Zn substituting for Ga (site 2 of 3) in Pt4AlGa7 (space group P-43m) (1 in 28) was studied in r²SCAN (remark: doubtful), where its density of states within about 0.4 eV of the Fermi energy equals 0.330 states/eV per atom.
Within GGA-PBE, Ga2Al2SiGeO10 (space group P1) is found to have an average electron effective mass of 0.38 m0.
Within MACE-MPA-0 (machine-learned potential), PtPdSi$_2$ (space group Pmc2$_1$) is found to have an atomic volume of 15.0 Å3/atom.
BaCa$_2$F$_6$ (space group C2/m) was studied in GGA-PBE, where its calculated band gap equals 6.74 eV.
Within r2SCAN+D3(BJ), TiPt2S2Se4 (space group Cm) is found to have an average electron effective mass of 0.97 m0.
An antimony dopant on a niobium site in NbVN$_2$ (space group Pmm2) (x_Sb = 25%) was studied in TPSS (remark: doubtful: the average over energy may be far from the value at the Fermi level itself, and can even change the other way), where its density of states within about 0.4 eV of the Fermi energy equals 0.226 states/eV per atom.
Within GGA-PBEsol, a (11$\bar{2}$0) slab of CoCu (space group P$\bar{6}$m2) (8.6 Å thick layer) is found to have a density of states within about 0.2 eV of the Fermi energy of 1.097 states/eV per atom and a largest on-site spin moment of 1.854 Bohr magnetons.
Within LAK, the neutral oxygen interstitial in MoN (space group P6$_3$/mmc) (32-atom supercell) is found to have a density of states within about 0.4 eV of the Fermi energy of 0.385 states/eV per atom.
Within vdW-DF-cx, an antimony dopant on a germanium site in Ti$_4$Si$_3$Ge (space group Fmmm) (site fraction 1/4) (remark: doubtful: it includes the strain energy of another functional's geometry) is found to have a substitutional energy of 1.05 eV.
A (11$\bar{2}$0) slab of Si$_3$Ge$_2$Sn (space group P3m1) (H-terminated 6.0 Å slab) was studied in GGA-PBEsol, where its centre-to-centre vertical distance between the film's highest and lowest atoms other than hydrogen equals 4.251 Å and its minimum interatomic distance excluding H atoms equals 2.356 Å.
Zr$_2$Sc$_4$VTe$_2$ (space group Amm2) was studied in GGA-PBE (remark: doubtful: it includes the strain energy of another functional's geometry), where its mixing energy relative to Zr$_6$VTe$_2$ and Sc$_6$VTe$_2$ in the P$\bar{6}$2m structure equals -29.15 meV per atom.
KTlCl$_2$ (space group P$\bar{3}$m1) was studied in GGA-PBEsol, where its enthalpy of formation equals -1.46 eV/atom.